First-principles data

m-hafnium oxide, O vacancy adjacent to an Y-on-Hf substitution, charge 0, spin 1/2, on the O site with 3 Hf at a mean 2.08 Å, about C1 symmetry, nucleus: O with 3 Hf at 2.04 to 2.18 Å, 3.73 Å from the atom with the most spin by hybrid DFT (HSE06) -> ¹⁷O HFC principal value A<sub>ii</sub> (lowest in magnitude) -6.97 MHz, principal component of A(¹⁷O) with the second-largest magnitude -7.40 MHz, ¹⁷O principal hyperfine coupling constant (largest in magnitude) -11.9 MHz, core-polarization contribution to the ¹⁷O isotropic hyperfine coupling constant 0.85 MHz
alpha-quartz SiO2 [P3221], Al on Si's site next to Al on Si's site, charge -1, spin 1/2, about C1 symmetry, nucleus: O with 1 Si at 1.58 Å and 1 Al at 1.71 Å, 2.67 Å from the atom with the most spin by hybrid DFT (HSE06) -> ¹⁷O HFC principal value A<sub>ii</sub> (lowest in magnitude) -3.72 MHz, principal component of A(¹⁷O) with the second-largest magnitude -3.92 MHz, ¹⁷O principal hyperfine coupling constant (largest in magnitude) -26.7 MHz, core-polarization contribution to the ¹⁷O isotropic hyperfine coupling constant 6.03 MHz